DFT results

Q: What does r2SCAN meta-GGA give for the recoil ejection of H from the surface of H-terminated Si(110) (one H per surface Si) after addition of 1.6 HF per nm² (H coordinated to 1 Si of the surface, topmost atom 0.71 Å higher, H kicked straight out along the normal, lateral cell area 1.25 nm², 0 K) (remark: Bader's method divides the host's own bonds unreliably)?
A: The avg. Bader charge (bonded Si neighbors, pre-kick) is 2.10 e.